Computed values

crystal; functional; shortest Hf-Hf contact [Å]
(30-32)[1-210] symmetric tilt GB in hcp Hf; r2SCAN; 2.84